Computed values

At the HISS level, the neutral indium vacancy (V_In) (13-fold site) in intermetallic Y₅Ir₂In₄ (space group No. 55) (supercell of 44 atoms) shows a density of states within about 0.4 eV of the Fermi energy of 0.426 states/eV per atom.